| formula | system | theory | shortest distance from the molecule's Y to an inhibitor's C [Å] | height of the precursor's Y above the undisturbed layer's top heavy atom [Å] | net Bader charge of the adsorbed molecule [e] |
|---|---|---|---|---|---|
| bare tungsten(110) | tris(methylcyclopentadienyl)yttrium adsorbed on a full inhibitor layer of (dimethylamino)trimethylsilane (bound by SiMe3(NMe2) → SiC5H14N* + ½ H2; 2.0 per nm²), lateral cell area: 1.48 nm² | r²SCAN+rVV10 | 2.95 | 2.2 | -0.01 |